Computed values

Calculations on the (010) surface of orthorhombic La$_{4}$Te$_{3}$ (#65) with r2SCAN yield a γ$_{surf}$ of 0.48 J m-2.
With r2SCAN, we obtain for tetragonal CaNi$_{4}$Sb$_{2}$ (#140) a mass density of 7.60 g/cm3, an energy above the lowest-energy combination of other phases of 15 meV atom⁻¹, an energy of cohesion of 4.06 eV per atom and a density of states at the Fermi energy of 0.57 per eV per atom.